First-principles data

HISS gives the (112̄0) surface plane of BaMgAsH [P3m1] (4.5 Å film) a CBM depth below vacuum of 1.9 eV.